{"formula": "AuLaSi", "sg": "P6₃/mmc", "xc": "TASK", "DOS near EF (about ±0.4 eV) [states/eV per atom]": 0.378}
{"formula": "SnPdY", "sg": "P31m", "case": "neutral Pd on the Y site, cell size N_atoms = 27", "xc": "r2SCAN+SOC", "DOS near EF (about ±0.4 eV) [states/eV per atom]": 0.472}